Calculated properties

Task: estimate the DFT-PBEsol result for Y2C3N6 (C2/m).
Answer: formation energy -0.84 eV per atom

Task: estimate the DFT (LDA) result for InPdPtSc (F-43m).
Answer: density of states within about 0.2 eV of the Fermi level 0.482 states/eV per atom and mean Fermi velocity 6.611 10⁵ m/s

Q: What does hybrid DFT (HSE06) give for Zn2HgMgSe4 (P-4m2) (-3% (001) biaxial strain) (remark: without LO-TO splitting)?
A: The highest zone-center phonon is 335 cm⁻¹.

Task: estimate the BEEF-vdW result for Sn2MoSc3N2 (P3m1).
Answer: formation energy -0.95 eV per atom

Q: What does r2SCAN+D3(BJ) give for Sn3VSe8 (P2/m)?
A: The volume is 24.8 Å³ per atom.

Q: What does hybrid DFT (HSE06) give for InAsO2 (R-3m)?
A: The density of states within about 0.2 eV of the Fermi level is 0.120 states/eV per atom, the shear modulus (Hill average) is 58.71 GPa, the Young's modulus (Hill average) is 154.6 GPa, the elastic constant C11 is 206.8 GPa, the elastic constant C12 is 89.59 GPa and the elastic constant C13 is 87.53 GPa.

Q: What does rVV10 give for Mg2BrI3 (Pm) (+1.5% uniaxial strain along [010]) (remark: without LO-TO splitting)?
A: The highest zone-center phonon is 255 cm⁻¹.

Task: estimate the sX-LDA result for Zn2La2PSbO2 (P4mm).
Answer: calculated smallest direct gap 0.690 eV

Q: What does DFT (LDA) give for TiP-type ZrAs (P6_3/mmc) (P63/mmc starting geometry)?
A: The formation energy is -1.26 eV per atom.

Q: What does DFT-PBEsol give for K2Mg2AsP (P4mm) (1 + 1 superlattice)?
A: The mean electronic relative permittivity is 6.504, the mean lattice thermal conductivity at 300 K is 3.594 W/(m K), the lattice thermal conductivity across the c axis at 300 K is 4.577 W/(m K), the lattice thermal conductivity along the c axis at 300 K is 1.626 W/(m K), the mean lattice thermal conductivity at 300 K with a single isotope of each element is 3.642 W/(m K) and the long-wavelength refractive index (mean over directions) is 2.550.

Task: estimate the DD-RSH-CAM result for SrReF6 (R-3).
Answer: largest spin moment on one atom 1.924 μB

Task: estimate the HSEsol result for La2PtSi3 (C2).
Answer: volume 21.1 Å³ per atom